Q: What does r²SCAN give for neutral $\mathrm{Va_{Sc}}$ (next to 2 Ge, 10 Sc and 3 Te) in Sc$_{10}$Ge$_3$Te$_3$ (P-62m) (32-atom supercell)?
A: The mean outward relaxation of the nearest neighbours around the defect is -0.007 Å and the maximum host-atom displacement is 0.169 Å.

Q: What does r²SCAN give for neutral $\mathrm{Va_{Bi}}$ in K$_2$NaBi (P6$_3$/mmc) (32-atom supercell)?
A: The mean outward relaxation of the nearest neighbours around the defect is 0.081 Å and the maximum host-atom displacement is 0.152 Å.

Task: estimate the GGA-PBEsol result for neutral $\mathrm{Va_{O}}$ (site 1 of 2) in Sr$_2$MnAsO$_6$ (I4/m) (40-atom supercell).
Answer: mean outward relaxation of the nearest neighbours around the defect 0.070 Å and maximum host-atom displacement 0.230 Å

Q: What does r²SCAN give for neutral $\mathrm{Va_{Cu}}$ (site 3 of 4) in PdAgCu$_4$Sn$_2$ (Pm) (32-atom supercell)?
A: The mean outward relaxation of the nearest neighbours around the defect is -0.012 Å and the maximum host-atom displacement is 0.117 Å.

Q: What does r²SCAN give for neutral $\mathrm{Te_{Se}}$ in Sc$_6$PTe$_3$Se$_2$ (C2/m) (36-atom supercell)?
A: The mean outward relaxation of the nearest neighbours around the defect is 0.125 Å and the maximum host-atom displacement is 0.137 Å.

Q: What does r²SCAN give for a neutral Ti vacancy in La5Ti2O12 (C2/m) (38-atom cell)?
A: The mean outward relaxation of the nearest neighbours around the defect is 0.406 Å and the maximum host-atom displacement is 0.674 Å.

Task: estimate the HSE result for neutral $\mathrm{Va_{Pb}}$ (next to 1 S and 3 Te) in Pb$_3$Cd$_5$S$_6$Te$_2$ (Cm) (32-atom supercell).
Answer: mean outward relaxation of the nearest neighbours around the defect -0.204 Å and maximum host-atom displacement 1.250 Å

Q: What does r²SCAN give for neutral $\mathrm{As_{Te}}$ (site 1 of 2) in TlAsTe$_2$ (R3m) (28-atom supercell)?
A: The mean outward relaxation of the nearest neighbours around the defect is -0.290 Å and the maximum host-atom displacement is 0.291 Å.

Task: estimate the r²SCAN result for a neutral As-on-P antisite in Ba3Sr3As4P2 (P-62m) (36-atom cell).
Answer: mean outward relaxation of the nearest neighbours around the defect 0.059 Å and maximum host-atom displacement 0.059 Å

Q: What does GGA-PBEsol give for a neutral K vacancy in K2UO4 (I4/mmm) (35-atom cell)?
A: The mean outward relaxation of the nearest neighbours around the defect is 0.104 Å and the maximum host-atom displacement is 0.223 Å.

Q: What does r²SCAN give for a neutral Ge vacancy in α-cristobalite GeO2 (P41212) (24-atom cell)?
A: The mean outward relaxation of the nearest neighbours around the defect is -0.392 Å and the maximum host-atom displacement is 0.752 Å.

Q: What does r²SCAN give for neutral $\mathrm{Ag_{In}}$ (site 2 of 4) in Au$_3$Ag$_5$In$_4$ (P3m1) (48-atom supercell)?
A: The mean outward relaxation of the nearest neighbours around the defect is -0.025 Å and the maximum host-atom displacement is 0.056 Å.